Computed values

tetragonal La<sub>8</sub>O<sub>8</sub>Te<sub>3</sub>Se (P4/mmm) by r2SCAN => static dielectric constant κ 23.5
SrBiCuOSe2 (P21/m) by r2SCAN => static dielectric constant κ 28.7